DFT results

* SrFeN<sub>2</sub> (space group Cmce), +2.25% biaxial (100) strain at constant perpendicular cell length: r²SCAN+rVV10 computed energy band gap 0.0 eV
* CdHgZn4S6 (space group P3m1): B1WC computed energy band gap 1.7 eV
* Ir<sub>7</sub>In (space group Fm-3m): HSE06 computed energy band gap 0.0 eV
* K<sub>2</sub>HgSe<sub>2</sub> (space group C2/m): PBEsol+D3 computed energy band gap 1.6 eV
* trigonal NaSrRhF6 (space group P312), +1.6% biaxial strain in the (0001) plane: r2SCAN computed energy band gap 2.7 eV
* In2Al4As5Sb (space group P3m1): GLLB-SC computed energy band gap 1.0 eV
* LiTiPb<sub>2</sub>O<sub>6</sub> (space group R3), +3% strain along the [1-100] axis, no transverse cell relaxation: HSE06 computed energy band gap 0.0 eV
* C6H8N10O10 (space group P-1), at 1.5 GPa: HISS computed energy band gap 3.8 eV
* HgCl2 (space group Pnma), +1.5% biaxial strain in the (100) plane: GW (G0W0@PBE) computed energy band gap 5.2 eV; vs experiment: unstrained HgCl2 (Pnma): band gap 4.4 eV
* LuYAsSb (space group R3m), using the LaYAsSb cell parameters: OFR2 computed energy band gap 0.0 eV
* Ag<sub>3</sub>VF<sub>7</sub> (space group Cm): optB88-vdW computed energy band gap 0.0 eV
* PtPdV<sub>6</sub>Si<sub>4</sub> (space group Pm), using the PtPdNi<sub>6</sub>Si<sub>4</sub> cell parameters: HSE06 computed energy band gap 0.0 eV
* C<sub>25</sub>H<sub>20</sub>BrNO<sub>3</sub> (space group P1), pressurized to 1.5 GPa: rVV10 computed energy band gap 2.9 eV
* WMo<sub>3</sub>Se<sub>8</sub> (space group P-6m2): evGW0@r²SCAN computed energy band gap 1.3 eV
* InAl<sub>4</sub>As<sub>4</sub>Sb (space group I-4m2), using the GaAl<sub>4</sub>As<sub>4</sub>Sb cell parameters: HSE06 computed energy band gap 1.7 eV
* IrPb (space group P6<sub>3</sub>/mmc): HSE03 computed energy band gap 0.0 eV
* Ag<sub>7</sub>Cu (space group P4/mmm), (110)-plane biaxial strain: -1%: vdW-DF-cx computed energy band gap 0.0 eV
* Hf<sub>3</sub>ZrO<sub>8</sub> (space group Cmmm): GW (G0W0@r²SCAN) computed energy band gap 5.1 eV
* SrAgSn (space group P-6m2): HSE03 computed energy band gap 0.0 eV
* SiSe<sub>2</sub> (space group P-3m1), uniaxial strain ∥ [11-20]: -1%: SCAN0 computed energy band gap 1.9 eV; vs experiment: unstrained SiSe2 (phase not stated): band gap 2.4 eV
* NiAu<sub>3</sub>InBi (space group P3m1): HSE06 computed energy band gap 0.0 eV
* TaRh<sub>2</sub> (space group C2/m): PBEsol computed energy band gap 0.0 eV
* Cs<sub>2</sub>HfF<sub>4</sub>Cl<sub>2</sub> (space group C2/m): HSE06 computed energy band gap 6.9 eV
* Pu<sub>2</sub>Pt<sub>2</sub>In (space group P4/mbm): HISS (remark: not the ground state) computed energy band gap 0.0 eV
* HfSn<sub>3</sub>S<sub>7</sub>Se (space group R3m), (0001)-plane biaxial strain: -0.8%: r2SCAN computed energy band gap 0.9 eV
* C<sub>5</sub>H<sub>5</sub>NO<sub>3</sub>S (space group P2<sub>1</sub>/c): HSE03 computed energy band gap 4.1 eV
* C6H6BIO2 (space group P-1): HSE06+D3 computed energy band gap 4.5 eV
* Pb4SnSe2Te3 (space group R-3m), +0.75% biaxial strain in the (0001) plane: HSE06 computed energy band gap 0.7 eV
* TaAs (space group I4<sub>1</sub>md): HSEsol computed energy band gap 0.0 eV
* WMoRuCo<sub>5</sub> (space group C2), -2.4% strain along the [010] axis, no transverse cell relaxation: r2SCAN computed energy band gap 0.0 eV
* In<sub>2</sub>SnC (space group P6<sub>3</sub>/mmc): HSE06 computed energy band gap 0.0 eV
* Cr<sub>2</sub>ZnN (space group P6<sub>3</sub>/mmc): PBEsol computed energy band gap 0.0 eV